Computed values

luzonite Ga3AlAs4, zinc at an interstitial site, an ordered alloy, in the growth that favours it most, with chemical potentials relative to the elements of 0 eV for Zn
functional: r2SCAN with HSE06 band edges
remark: a lower state may be missing; not checked against measurements
ΔEf(q = +2) with the Fermi energy at the VBM: 0.77 eV
ΔEf(q = +1) with the Fermi energy at the VBM: 1.69 eV

layered hexagonal ZnO alloyed with Be (8.33% of the cation sublattice), flat layers imposed, clamped to the wurtzite phase's (0001) plane at +2% biaxial strain, one quasi-random Zn44Be4O48 cell
functional: HSE06 on r2SCAN+rVV10 geometries
remark: not checked against measurements
highest occupied level with respect to that of the wurtzite film, using the anions for alignment: 0.13 eV
conduction band minimum relative to that of the wurtzite film, aligned at the anions: 0.34 eV

oxidation of the Si–Ge bond in Si(GeH3)3-GeH3 (a cluster model of SiGe) by aqueous H2O2 in the presence of HCl, 3 further explicit waters, etchant at 1 mol/L, its parts already together, one-step oxidation
functional: PBE0-D3(BJ)/SMD//B3LYP-D4
remark: this method missed its lab check; the change with temperature is unreliable; ωB97M-V's barriers for Ge and SiGe are far above those from measured etch rates
log10 of the reaction rate per bond in 1/s from the Eyring equation at 80 °C with the preassociated etchant complex at 1 M: -8.6

HfZrO4 (Pc), F on O's site next to interstitial H, on the O site with 1 Hf + 2 Zr neighbours at a mean 2.11 Å, net spin 1 μB at charge +1 and 0 μB at charge 0, in a metastable form at charge 0
functional: HISS
remark: one charge is never the lowest (negative U); the host also self-traps holes; such values missed their lab check
vertical optical emission energy, defect to valence band, charge 0 before capture: 4.53 eV

reconstructed amorphous SiO2 with free OH, plus 2.8 HCl per nm², recoil ejection of H2O from the surface, kick along the outward normal to the group H2O as a whole, which has no covalent bonds to the surface and whose O lies 0.83 Å below the highest atom, 1.45 nm² cell at 0 K
functional: HSE06 on r2SCAN geometries
remark: not checked against measurements; a learned potential made the glass
frozen-geometry removal energy E_rem of neutral H2O: 0.89 eV

orthorhombic GeAsSe (Pnna, no. 52), manganese at an interstitial site
functional: r2SCAN+rVV10 with HSE06 band edges
remark: a lower state may be missing; less sure for a partly filled d or f shell; a charge may not be stable
E(2+/+) - E_VBM: 1.53 eV
E_CBM - E(2+/+): 0.74 eV
E(+/0) - E_VBM: 1.53 eV
E_CBM - E(+/0): 0.74 eV
E(0/−) - E_VBM: 2.01 eV
E_CBM - E(0/−): 0.26 eV

amorphous HfO2 with 6.7 F per nm², surface O atom (bonded to O and 3 Hf; 3.6 Å below the adsorbate-free surface's top heavy atom; one of 2 alike) beside reacted XeF2 (split into Xe (with no bond to the surface) and 2 × F (on Hf)), coverage 0.84 per nm²
functional: r2SCAN on r2SCAN+rVV10 geometries
remark: one small patch, and a learned potential made the glass; the surface is metastable, as it has a lower form; other products may be lower; less sure, as electrons probably drifted into a level that the hole pulls down
atoms-in-molecules (AIM) charge on O with the core vacancy present and its charge counted: -0.40 e

amorphous indium gallium zinc oxide with an atomic ratio of In:Ga:Zn = 1:3:6, Zn atom (with a share of the trapped electrons; neighbours O at 1.96, 2.00 and 2.17 Å; nearest metal Zn at 2.57 Å; 1.63 Å from the defect) at an O vacancy (charge 0; the missing O was bonded to 4 Zn; nearest metals Zn at 1.6 Å, Zn at 1.8 Å, Zn at 1.9 Å, Zn at 2.6 Å and Ga at 3.5 Å)
functional: DFT (r2SCAN)
remark: not checked against measurements; a learned potential made the glass; with the core hole its sign may differ
initial-state ΔBE(Zn 1s) vs. the Zn mean in the defect-free film: 0.72 eV
initial-state ΔBE(Zn 1s) vs. the same atom without the defect: 0.89 eV

SiI2CH3* dissociation to SiICH3* and I* on C54-phase TiSi2(131) with mixed Si/Ti termination (indexed with a < b < c)
functional: r2SCAN+rVV10//rev-vdW-DF2
remark: the same calculation in rev-vdW-DF2 missed its lab check
ETS − EIS, with the adsorbed reactant as initial state: 0.04 eV

monoclinic ZrO2, defect pair of a germanium substitutional on zirconium and a silicon substitutional on zirconium, in its lowest form at each charge
functional: DFT (r2SCAN)
remark: the supercell may bias an open shell's anisotropy; not checked against measurements
minimum principal component of the elastic dipole tensor, charge state +1, Fermi level at the valence band maximum (positive for expansion): -12.1 eV
middle principal elastic dipole moment at charge +1, Fermi level at VBM (sign convention: positive expands the crystal): -7.9 eV
largest principal value of the elastic dipole tensor in charge state +1 with the Fermi level at the VBM (positive for lattice expansion): 1.7 eV

amorphous indium gallium zinc oxide with an atomic ratio of In:Ga:Zn = 1:2:1, Zn atom (bonded to 4 O; 3.72 Å from the defect) at interstitial H (charge -1; as a hydroxyl; nearest metals Zn at 2.3 Å, Ga at 2.6 Å, In at 2.7 Å, In at 2.7 Å and In at 2.8 Å)
functional: DFT (r2SCAN)
remark: not checked against measurements; a learned potential made the glass; metals trap two of the electrons, and in HSE06 such forms are almost never as stable as charge +1; includes a lasting rearrangement of the glass; without the cell's charged background, about 0.2 eV higher per unit of positive charge; with the core hole its sign may differ
initial-state ΔBE(Zn 1s) vs. the Zn mean in the defect-free film: 0.46 eV
initial-state ΔBE(Zn 1s) vs. the same atom without the defect: 0.04 eV

aqueous SiF3-N(CH3)SiH3 + OH⁻ reaction (Si–N cleavage, SiCN cluster model), 3 further explicit waters, etchant at 1 mol/L, associative path
functional: PBE0-D3(BJ)/SMD//B3LYP-D4
remark: this method missed its lab check; the change with temperature is unreliable; ωB97M-V's Si-N barriers are far below those from measured etch rates
log10 of the Eyring rate constant per bond (s⁻¹) at 80 °C and 1 M etchant: 5.2

triclinic Ge4SeS3 (P-1, no. 2), nitrogen substitutional on selenium, an ordered alloy, in the growth that favours it most, with chemical potentials relative to the elements of -1.03 eV for N and -0.48 eV for Se
functional: r2SCAN+rVV10 with HSE06 band edges
remark: the defect may not keep this charge in a larger cell; not checked against measurements
ΔEf(q = +1) with the Fermi energy at the VBM: 2.52 eV

fourth transition state in the aqueous cleavage of the Ti-N bond of Ti(OH)3-NHTi(OH)3 (a cluster model of the oxidised surface of a nitride of Ti) by HO2⁻ (keeping its O-O bond), 3 further explicit waters, etchant at 1 mol/L, a path on which the metal first binds the new group; at this point: Ti-N breaks
functional: ωB97M-V/SMD//B3LYP-D4
Wiberg bond index of the Ti–N bond to the leaving group: 0.09
partial charge on the central Ti from IAO population analysis: 1.45 e
net atomic charge of the leaving N from IAO population analysis: -0.92 e

reaction SiH2Cl2* → SiH2Cl* + Cl* on Ni-terminated δ-Ni2Si(100) (axes b < a < c) precovered with 5.7 Cl per nm², 1.05 nm² cell
functional: RPBE//rev-vdW-DF2
remark: the barrier may be too high, as the path starts above the reactants' lowest state
reverse reaction barrier with respect to separately adsorbed products: 0.86 eV
ETS − E(gas-phase reactant): 0.80 eV
coverage-induced shift of the transition-state energy from its clean-surface value, both relative to the gas phase: 1.13 eV

Mo(110) (clean), band of the symmetric Mo-C stretch of C bonded to two C and two Mo (mixed with the symmetric Mo-C stretch of CH bonded to two C and two Mo; skeletal bend at CH bonded to two C and two Mo; one mode per cell) at the reacting site after the step C5H5* → C5H4* + H* (earlier: Cp is adsorbed alone), 1.1 nm² cell
functional: rev-vdW-DF2
remark: not checked against measurements; the product may have lower forms
absolute IR intensity A per cell (E-field perpendicular to the surface): 0.4 km/mol